According to DFT (PBE), orthorhombic Ga2LaNi in No. 65 has a density of states within about 0.2 eV of the Fermi level of 0.728 states/eV per atom.
According to DFT (PBE), the (100) surface of AlCu in C2/m (4.3 Å film) has a density of states within about 0.2 eV of the Fermi level of 0.256 states/eV per atom.
At the rSCAN level, rhombohedral BrCu2Se in No. 160 shows a density of states within about 0.2 eV of the Fermi level of 0.506 states/eV per atom and a mean Fermi velocity of 3.941 10⁵ m/s.
At the rev-vdW-DF2 level, the (11-20) surface of hcp Rh in P63/mmc (5.5 Å film) shows a density of states within about 0.2 eV of the Fermi level of 2.060 states/eV per atom.
According to DFT (LDA), tetragonal Al2AsGaN2 in No. 119 has a density of states within about 0.2 eV of the Fermi level of 0.147 states/eV per atom.
According to WC, the (11-20) surface of BiCu in P63/mmc (11.1 Å film) has a density of states within about 0.2 eV of the Fermi level of 0.482 states/eV per atom.
According to DFT (PBE), a (110)-oriented cubic NiSiV surface in No. 216 (9.6-Å-thick slab) (remark: doubtful) has a density of states within about 0.2 eV of the Fermi level of 0.724 states/eV per atom and a spin polarisation near the Fermi level of 15.39 %.
According to PBE+D3(BJ), a 2D form of monoclinic Se4SnTa in No. 10 (2-layer-thick film) has a density of states within about 0.2 eV of the Fermi level of 0.402 states/eV per atom.
According to DFT (PBEsol), the (001) surface of GaAl4 in C2/m (6.1 Å film) has a density of states within about 0.2 eV of the Fermi level of 0.435 states/eV per atom.
According to DFT (PBEsol), a film with its surfaces parallel to the (11-20) planes of palladium monotelluride (≈10-Å-thick layer) has a density of states within about 0.2 eV of the Fermi level of 0.592 states/eV per atom.
According to vdW-DF-cx, hexagonal RbSn3 in No. 194 (remark: doubtful) has a density of states within about 0.2 eV of the Fermi level of 0.479 states/eV per atom.
According to vdW-DF2, tetragonal Al2NiTa in No. 119 has a density of states within about 0.2 eV of the Fermi level of 0.792 states/eV per atom and a mean Fermi velocity of 3.203 10⁵ m/s.
According to DFT (PBEsol), a (10-10)-oriented trigonal CN2Ti3 surface in No. 164 (5.2-Å-thick slab) has a density of states within about 0.2 eV of the Fermi level of 0.498 states/eV per atom.
According to WC, NiAs-type nickel(II) telluride in No. 194 has a density of states within about 0.2 eV of the Fermi level of 0.640 states/eV per atom.
At the DFT (r2SCAN) level, a (001)-oriented B27 titanium monosilicide surface (12.4-Å-thick slab) shows a density of states within about 0.2 eV of the Fermi level of 0.727 states/eV per atom.
According to rev-vdW-DF2, a (110)-oriented tetragonal C2HfZr surface in No. 123 (6.9-Å-thick slab) has a density of states within about 0.2 eV of the Fermi level of 0.191 states/eV per atom.
At the DFT (r2SCAN) level, the (100) surface of WGeSi in C2/m (16.0 Å film) shows a density of states within about 0.2 eV of the Fermi level of 0.372 states/eV per atom.
At the DFT (PBEsol) level, a film with its surfaces parallel to the (110) planes of niobium monoxide (≈8-Å-thick layer) shows a density of states within about 0.2 eV of the Fermi level of 0.684 states/eV per atom.
At the DFT (r2SCAN) level, the (110) surface of NiAgCu2 in P4mm (3.8 Å film) shows a density of states within about 0.2 eV of the Fermi level of 0.867 states/eV per atom.
According to optB88-vdW, the (100) surface of Ag3Sb in Pmmn (9.8 Å film) has a density of states within about 0.2 eV of the Fermi level of 0.215 states/eV per atom.
At the DFT (PBE) level, a (110)-oriented tetragonal Al2CoNi surface in No. 123 (10.2-Å-thick slab) shows a density of states within about 0.2 eV of the Fermi level of 0.538 states/eV per atom, a spin polarisation near the Fermi level of 13.96 % and a largest spin moment on one atom of 0.398 μB.
At the DFT (PBEsol) level, orthorhombic AuInPdPt in No. 25 shows a density of states within about 0.2 eV of the Fermi level of 0.291 states/eV per atom and a mean Fermi velocity of 8.256 10⁵ m/s.
At the DFT (r2SCAN) level, monoclinic GaInSb2 in No. 8 shows a density of states within about 0.2 eV of the Fermi level of 0.380 states/eV per atom and a mean Fermi velocity of 9.166 10⁵ m/s.
According to DFT (LDA), a film with its surfaces parallel to the (111) planes of aluminum (thickness ≈ 12 Å, Sb substituted for the outermost Al) (remark: doubtful) has a density of states within about 0.2 eV of the Fermi level of 0.401 states/eV per atom.